Calculated properties

Task: estimate the r²SCAN result for NaLi2MoF6 (R-3) (uniaxially strained by +3% along [0001], zero transverse strain).
Answer: largest spin moment on one atom 2.007 μB, energy relative to the unstrained cell 3.759 meV/atom and uniaxial stress, positive in tension 3.348 GPa

Q: What does r²SCAN give for Sr3MgO (Pm-3m) (remark: without LO-TO splitting)?
A: The top optical phonon is 199 cm-1.

Q: What does HISS give for Hf3Se4Te2 (C2/m)?
A: The calculated band gap is 0.74 eV.

Q: What does r²SCAN give for AlInGa2Sb3As (Cm)?
A: The volume is 28.8 Å³/atom.

Task: estimate the SCAN+rVV10 result for CrRh2 (P6_3/mmc) (biaxial ε_∥ = +2%, (11-20) plane).
Answer: volume 13.2 Å³/atom

Q: What does r²SCAN give for In3GaAlSb5 (R3m) (+4.5% shear, axes [0001] and [1-100])?
A: The mean distance to the nearest neighbour is 2.728 Å, the shortest distance from Sb to its first shell of neighbours is 2.659 Å and the longest distance from Sb to its first shell of neighbours is 2.842 Å.

Task: estimate the TASK result for chalcopyrite lithium indium ditelluride (I-42d).
Answer: calculated band gap 2.56 eV
As measured, it has a band gap of 1.46 eV (chalcopyrite).

Task: estimate the PBEsol result for YIn5O9 (Cm).
Answer: calculated band gap 1.24 eV